CoCl2(10-14) with an extra CoCl2 formula unit, reaction Co(py)2* + 2 Cl* → CoCl2(py)2(g) (py = pyridine) at the added Co atom (originally bonded to 4 Cl), 1.49 nm² slab cell by rev-vdW-DF2//r2SCAN+rVV10 (remark: not checked against measurements) => desorption energy of the etching product 1.44 eV
P42/nmc tetragonal Hf0.5Zr0.5O2, La on 6.25% of cation sites, compensating O vacancies on 1.56% of O sites, epitaxially strained to the (001) plane of the polar phase at -1% biaxial strain, in its own lowest-energy orientation, single Hf15Zr15La2O63 SQS by LDA (remark: not checked against measurements) => shortest cell edge in the pseudocubic setting 4.972 Å, intermediate axis length of the pseudocubic unit cell 5.077 Å, longest pseudocubic lattice parameter 5.173 Å
an O vacancy with added 2 H near the interface of amorphous Al2O3 on bixbyite In2O3(001), 0.1 Å into the amorphous Al2O3 from interface 1 by HSE06 (remark: one site in one model) => total spin moment in charge state +1 1 μ_B, largest Hirshfeld atomic magnetic moment, on H, in charge state +1 0.32 μ_B
gaseous GeH3(NiPr2), name: (diisopropylamino)germane by binary-encounter-Bethe (BEB) theory on Hartree-Fock orbitals with an ωB97M-V threshold (remark: not checked against measurements) => total EI cross section (50 eV) 21.1 Å², total EI cross section (70 eV) 22.4 Å², total EI cross section (100 eV) 21.7 Å², total EI cross section (200 eV) 17.1 Å², total EI cross section (500 eV) 9.90 Å², total EI cross section (1000 eV) 5.98 Å²
bare β-Si3N4(0001), reaction Hf(NEtMe)4 → Hf(NEtMe)3* + NEtMe* (dissociative adsorption), 1.50 nm² cell by rev-vdW-DF2//r2SCAN+rVV10 (remark: r2SCAN+rVV10 missed its lab check on barriers; other bonds change too) => energy barrier of the reverse step 0.99 eV
diamond-cubic Ge (Fd-3m), interstitial Si, charge +2, no free-carrier scattering, 1e20 defects/cm³ by HSE06 (partly with r2SCAN force constants) + T-matrix and Boltzmann transport (remark: the same calculation in r2SCAN missed its lab check on dopants that give free carriers; from a small supercell, whose images affect the defect strongly) => κph at 300 K for a 20 nm phonon-boundary scattering length 6.60 W m-1 K-1, κph at 300 K for a 100 nm phonon-boundary scattering length 12.7 W m-1 K-1, κph at 300 K for a 1000 nm phonon-boundary scattering length 23.5 W m-1 K-1
reaction SiH3I* → SiH2I* + H* on Si-terminated ZrSi2(021) (axes c < a < b) by rev-vdW-DF2 => Si–H distance in the transition state, breaking bond 1.81 Å, imaginary frequency of the transition state (magnitude, rigid slab) 321 cm^-1, net adsorbate charge at the transition state from Bader analysis -0.45 e, ΔE_ZPE‡ for the forward reaction -0.09 eV
gaseous n-C3F7OCF=CF2, name: perfluoro(propyl vinyl ether) by PBE0-D3(BJ)//ωB97X-D3(BJ) => vertical ionisation energy (VIE) 10.35 eV, adiabatic IE 9.27 eV
Al2O3/In0.5Ga0.5As(110) interface, Al atom (bonded to 5 O at 1.76 to 2.00 Å; 5.4 Å into the amorphous Al2O3 from the interface) in a stack by HSE06 (remark: one small model of the interface; the alloy is an ordered stand-in) => ground-state intrinsic atomic orbital charge q_IAO of Al 1.35 e
amorphous InGaZnO4 (cooled at 270 K/ps), In atom (bonded to 5 O at 2.06 to 2.27 Å), defect-free, quenched sample 5 by HSE06 on r2SCAN geometries (remark: such values missed their lab check, which had only other elements; a learned potential made the glass) => ¹¹⁵In NQCC (C_Q) -107 MHz
Co(CO)2(NO)* dissociation into Co(CO)(NO)* and CO* on the Al/Co-terminated CoAl(110) surface by RPBE//rev-vdW-DF2 (remark: this method puts whole depositions too far uphill) => reaction energy for separately adsorbed reactants and products -0.26 eV
gas-phase reaction AlH2(OEt) → AlH3 + MeCHO by ωB97M(2)//PBE0-D3(BJ) (remark: not checked against measurements; the saddle lies below the separated products) => ΔH^‡(298 K), single step 151.3 kJ/mol
gas-phase dissociation ZrCp2Me → ZrCp2 + CH3 by B2GP-PLYP-D3(BJ)//ωB97X-D3(BJ) (remark: not checked against measurements) => dissociation energy at 0 K 2.93 eV
bixbyite indium oxide (Ia-3, #206), chromium-on-indium substitution, charge 0, spin 3/2, on the In site with 6 O at a mean 2.18 Å, about S6 symmetry, nucleus: O with 4 In at 2.13 to 2.22 Å, 4.02 Å from the atom with the most spin, mean of 6 alike by r2SCAN on HSE06 geometries (remark: in a test radical the isotropic part was over 25% off the all-electron value) => isotropic hyperfine parameter a for ¹⁷O -0.26 MHz, ¹⁷O anisotropic HFCC A_aniso (A∥ = A_iso + 2A_aniso) -0.16 MHz
wurtzite Ga0.75Sc0.25N containing 2.08 at.% lutetium relative to total cations, no applied stress, one SQS realization with cell contents Ga35Sc12LuN48, uniformly poled (one domain) by HSE06 (remark: not checked against measurements) => piezoelectric stress coefficient e33 1.51 C m⁻², piezoelectric stress coefficient e31 -0.50 C m⁻², piezoelectric stress coefficient e15 -0.26 C m⁻², effective piezoelectric stress coefficient e31,f of a clamped film -1.17 C m⁻²
amorphous oxide of Ga and Zn in the atomic ratio 1:1, O atom (bonded to 2 Ga and 2 Zn; 2.74 Å from the defect) at interstitial H (charge -1; as a hydroxyl; nearest metals Ga at 2.4 Å, Ga at 2.5 Å, Zn at 2.5 Å, Ga at 2.7 Å and Ga at 2.9 Å) by r2SCAN (remark: such values missed their lab check; a learned potential made the glass; metals trap two of the electrons, and in HSE06 such forms are almost never as stable as charge +1; includes a lasting rearrangement of the glass) => nuclear quadrupole coupling constant C_Q of ¹⁷O -2.91 MHz, quadrupolar asymmetry parameter ηQ 0.77
bare Ru(0001) surface, reaction AlMe3 → C3H8Al* + H* (by C-H scission; AlMe3 = trimethylaluminium) at a full inhibitor layer of aniline (bound by aniline → C6H6N* + ½ H2; 1.9 per nm²), 10 Pa gas pressure, 1.57 nm² cell by transition-state theory on r2SCAN+rVV10 (remark: not checked against measurements; an unconfirmed saddle; assumes that the H is carried off; other bonds change too; with estimated vibrations) => log₁₀ of the net reaction rate per surface site (s⁻¹) at 150 °C, side reactions ignored 4.5, log₁₀ of the net reaction rate per surface site (s⁻¹) at 250 °C, side reactions ignored 4.4, log₁₀ of the net reaction rate per surface site (s⁻¹) at 350 °C, side reactions ignored 4.4
amorphous oxide of In and Ga in the atomic ratio 1:5, O atom (bonded to 3 Ga; to 1 In and 3 Ga without the defect; 3.47 Å from the defect) at interstitial H (charge +1; as a hydroxyl; nearest metals Ga at 2.3 Å, Ga at 2.4 Å, Ga at 2.5 Å, Ga at 2.8 Å and Ga at 3.4 Å) by HSE06 on r2SCAN geometries (remark: such values missed their lab check; a learned potential made the glass; includes a lasting rearrangement of the glass; the sign means little, as η is near 1) => nuclear quadrupole coupling constant C_Q of ¹⁷O 2.26 MHz
zinc-blende GaSb (F-43m), interstitial As by DD-RSH-CAM (remark: an unsure finite-size correction; a lower state may be missing; a charge may not be stable; this method missed its lab check on levels) => 300 K emission peak width (FWHM) for capture of a CBM electron by the 0 charge state 0.21 eV
the reaction SiH2Cl2* → SiHCl2* + H* on Si-terminated CoSi2(111) precovered with 6.3 CH2CHCH2 per nm², 1.12 nm² cell by optB88-vdW//rev-vdW-DF2 (remark: the same calculation in rev-vdW-DF2 missed its lab check on clean surfaces' barriers; the surface itself rearranges; an adsorbed state may be short-lived; the search may have missed a lower arrangement of the layer; the barrier may be too low, as DFT didn't follow the whole path; a lower path may have been missed) => reverse activation energy relative to the separately adsorbed products 0.60 eV
D022 niobium trialuminide (I4/mmm, #139) by rev-vdW-DF2 => top of the phonon spectrum, neglecting LO/TO splitting 387 cm^-1, zero-point vibrational energy (ZPVE) 0.047 eV atom⁻¹, S_vib at 298 K per mole of formula units 91.7 J/(mol K)
bare Co(0001), reaction C6H6N* + H2 → aniline + H* at a full inhibitor layer of aniline (bound by aniline → C6H6N* + ½ H2; 2.0 per nm²), 1.47 nm² cell by r2SCAN+rVV10 => dTS(H–N) of the bond formed in the reaction 1.47 Å, interatomic H–H distance at the TS for a bond that breaks 0.93 Å, shorter of the two scissile nitrogen–cobalt bond distances at the transition state 2.07 Å, longer of the two scissile N–Co bond lengths in the TS geometry 3.02 Å, C-Co interatomic distance at the TS geometry (min. of 6 bonds broken in the reaction) 2.07 Å, longest of the 6 scissile C–Co bond lengths in the TS geometry 2.48 Å
HfO2 (polar orthorhombic Pca2₁) doped with La on 6.25% of the cation sublattice and charge-balanced by vacancies on 1.56% of O sites, (001) layer strained biaxially by +1%, random alloy modelled by a single Hf30La2O63 SQS, no domain walls, long axis as 1 and polarization direction as 3, fluorite taken as the nonpolar reference by PBEsol (remark: not checked against measurements) => C11 302 GPa, C22 352 GPa, C33 346 GPa, C23 115 GPa, C13 93 GPa, C12 111 GPa
gaseous GaMe(OMe)2, name: dimethoxo(methyl)gallium by PBE0-D3(BJ)//ωB97X-D3(BJ) (remark: not checked against measurements) => vertical ionisation energy (VIE) 9.33 eV, adiabatic ionization energy (rearranged cation) 8.41 eV, adiabatic electron affinity 0.34 eV, vertical photodetachment energy of the anion 1.44 eV
amorphous TiO2 with 4.1 OH sites per square nanometer on which Ru(PhEt)(Et-chd) has chemisorbed by Ru-O bond formation and H transfer from surface O-H to the Et-chd ligand, H2 adsorbed, in-plane cell area 1.46 nm² by transition-state theory on optB88-vdW//r2SCAN+rVV10 (remark: not checked against measurements; one patch of a glass that a learned potential made; the precursor's own reaction is doubtful) => Arrhenius activation energy of molecular desorption at 250 °C 0.04 eV, common logarithm of k_des in s⁻¹ for the molecularly adsorbed species leaving intact at 150 °C 12.1, common logarithm of k_des in s⁻¹ for the molecularly adsorbed species leaving intact at 250 °C 12.2, common logarithm of k_des in s⁻¹ for the molecularly adsorbed species leaving intact at 350 °C 12.3, common logarithm of k_des in s⁻¹ for the molecularly adsorbed species leaving intact at 450 °C 12.3
monoclinic (P21/c) HfO2 with Sr on 3.12% of the cation sites and compensating vacancies on 1.56% of the O sites, stress-free, one quasi-random Hf31SrO63 cell by HSE06 (remark: not checked against measurements) => theoretical band gap (counting any defect levels) 5.48 eV
2H-tungsten disulfide (P6_3/mmc, #194), interstitial manganese by r2SCAN+rVV10 with HSE06 band edges (remark: a lower state may be missing; a further charge may be stable) => q_max (stable charge states) 2 e, q_min (lowest stable charge state) 0.00 e
AlN (wurtzite), Mg content 8.33% and Sn content 8.33% of cation sites, no applied stress, one SQS realization with cell contents Al40Mg4Sn4N48 by r2SCAN+rVV10 => longitudinal acoustic velocity along c (open circuit) 9.98 km/s
CH* on the Si-terminated hexagonal MoSi2(10-11) surface by rev-vdW-DF2 (remark: this method missed its lab check) => formation energy relative to CH4(g) and H2(g) 0.97 eV
bare W(110) surface, reaction [C5H4N]* + Hf(NMe2)4 → NMe2* + [C5H4N]Hf(NMe2)3* (Hf(NMe2)4 = tetrakis(dimethylamido)hafnium) at a full inhibitor layer of pyridine (bound by pyridine → C5H4N* + ½ H2; 4.7 per nm²), in-plane cell area 1.48 nm² by rev-vdW-DF2//r2SCAN+rVV10 (remark: not checked against measurements; from a constrained structure, not a true saddle) => ETS relative to the separated reactants 4.06 eV, activation energy from the adsorbed state 4.63 eV
TiCp(OMe)3 adsorbed on bare Cu(111), coverage 1.14 per nm², intact by r2SCAN+rVV10 => shortest O_ads–Cu_surf bond distance 2.13 Å, largest change in Ti-O bond length on adsorption 0.057 Å, largest change in C-O bond length on adsorption 0.031 Å, largest change in Ti-C bond length on adsorption -0.031 Å
polar orthorhombic (Pca21) ZrO2 with Al on 6.25% of the cation sites and Ta on 6.25% of the cation sites, (001) film at -2% biaxial strain, one quasi-random Zr28Al2Ta2O64 cell by r2SCAN+rVV10 => average QTAIM atomic charge of Al 2.60 e, average QTAIM atomic charge of Zr 2.69 e, average QTAIM atomic charge of Ta 3.03 e, average QTAIM atomic charge of O -1.35 e